compound; symmetry; system; method; remark; ¹³⁹La isotropic hyperfine coupling constant [MHz]; b(¹³⁹La) (A∥ = a_iso + 2b) [MHz]
hexagonal La2O3; P-3m1; Ge on La's site next to interstitial O, charge +2, spin 1/2, about C1 symmetry, nucleus: La with 8 O at 2.31 to 3.20 Å, 2.58 Å from the atom with the most spin; HSE06; the isotropic part lacks core polarization; -8.52; 1.79
alpha-alumina; R3̄c; complex of a Zr substitutional on Al and a La substitutional on Al, charge -1, spin 1, about C1 symmetry, nucleus: La with 8 O at 2.16 to 3.06 Å, part of the defect, 2.79 Å from the atom with the most spin; HSE06; "hardly checked against measurements for such a metal; the orbital term is left out, and may be large; the isotropic part lacks core polarization"; 46.1; 12.9
monoclinic hafnium oxide; -; complex of a Sc substitutional on Hf and a La substitutional on Hf, charge -1, spin 1/2, about C1 symmetry, nucleus: La with 7 O at 2.23 to 2.47 Å, part of the defect, 2.35 Å from the atom with the most spin; DD-PBE0 on HSE06 geometries; "this charge is never the stable one; the isotropic part lacks core polarization"; 144; 38.4
ordered Hf₀.₅Zr₀.₅O₂; Pc; complex of a N substitutional on O and a La substitutional on Zr, polar orthorhombic phase, Hf and Zr in alternate (001) planes, charge +1, spin 1/2, on the O site with 2 Hf and 2 Zr at a mean 2.19 Å, about C1 symmetry, nucleus: La with 7 O at 2.26 to 2.73 Å and 1 N at 2.67 Å, part of the defect, 2.67 Å from the atom with the most spin; PBEsol on HSE06 geometries; the isotropic part lacks core polarization; -6.29; -2.28